Simulation summary

We ran revPBE on CeZn5 (space group P6/mmm) (remark: doubtful) and found that its electronic density of states near the Fermi level (within about 0.2 eV) is 1.093 states/eV per atom and its spin polarization near the Fermi level is 57.39 %.

When WMoGeSi3 (space group P4mm) is calculated with PBEsol, the electronic density of states near the Fermi level (within about 0.2 eV) is 0.119 states/eV per atom.

We ran WC on W2MoGe3Si3 (space group I4mm) (biaxial ε_∥ = -1%, (001) plane) and found that its electronic density of states near the Fermi level (within about 0.2 eV) is 0.185 states/eV per atom.

When Ru2GeSi (space group P21/m) is calculated with PBEsol, the electronic density of states near the Fermi level (within about 0.2 eV) is 0.694 states/eV per atom.

When TaWCSi (space group R3m) is calculated with r2SCAN, the electronic density of states near the Fermi level (within about 0.2 eV) is 0.692 states/eV per atom and the avg. Fermi velocity v_F is 4.322 10⁵ m/s.

When Sn3SiC2 (space group P3m1) (on the lattice of Ge3SiC2) is calculated with TPSS (remark: doubtful), the electronic density of states near the Fermi level (within about 0.2 eV) is 0.258 states/eV per atom.

We ran LDA on an ultrathin sheet of ZrSnSe3Te and found that its electronic density of states near the Fermi level (within about 0.2 eV) is 0.174 states/eV per atom.

We ran PBE on MnFeGaAs (space group P2_1) (+2.25% (010) biaxial strain, out-of-plane dimension fixed) and found that its electronic density of states near the Fermi level (within about 0.2 eV) is 0.656 states/eV per atom, its spin polarization near the Fermi level is -53.98 % and its highest spin magnetic moment among all atomic sites is 1.993 Bohr magnetons.

When Nb2CN (space group P4/mmm) is calculated with optB88-vdW, the electronic density of states near the Fermi level (within about 0.2 eV) is 0.445 states/eV per atom and the avg. Fermi velocity v_F is 7.748 10⁵ m/s.

When IrCo4 (space group I4/mmm) is calculated with PW91, the electronic density of states near the Fermi level (within about 0.2 eV) is 1.337 states/eV per atom, the spin polarization near the Fermi level is -28.96 % and the highest spin magnetic moment among all atomic sites is 1.693 Bohr magnetons.

We ran PBE on MgO2 (space group I4_1/amd) and found that its electronic density of states near the Fermi level (within about 0.2 eV) is 1.726 states/eV per atom and its total energy with respect to the Pa-3 structure is 879.5 meV/atom.

We ran PBEsol on Zr2Nb3C2N3 (space group R3m) (biaxial ε_∥ = +1%, (11-20) plane) and found that its electronic density of states near the Fermi level (within about 0.2 eV) is 0.342 states/eV per atom, its strain-induced change in total energy is 3.866 meV/atom and its mean in-plane normal stress in the tension-positive convention is 5.689 GPa.